Computed values

In1 O4 Sb1 (space group P21/c), Vac_In, growth conditions most conducive to defect formation | r2SCAN with HSE06 band edges | ΔEf(q = -3) with the Fermi energy at the VBM 11.70 eV
layered hexagonal MgMoN2, C_N, growth conditions most conducive to defect formation | r2SCAN with HSE06 band edges | ΔEf(q = 0) with the Fermi energy at the VBM 0.81 eV | ΔEf(q = -1) with the Fermi energy at the VBM 0.83 eV